DFT results

Compound	System	Functional	Remark	Stretching force constant between As and O (the 2 nearest O among the neighbors of As and of its starting site) [eV/Å²]	Stretching force constant between As and Al (the 2 nearest Al among the neighbors of As and of its starting site) [eV/Å²]	Stretching force constant between As and Al (the 3rd nearest Al among the neighbors of As and of its starting site) [eV/Å²]	Stretching force constant between As and Al (the 4th nearest Al among the neighbors of As and of its starting site) [eV/Å²]
corundum (alumina)	O-site As, charge state +5, As relaxed off-center, resembling an interstitial–vacancy pair	HSE	its small supercell probably lowers the symmetry; rough, as an atom is too loosely held to be harmonic	28.8	3.3	4.3	4.2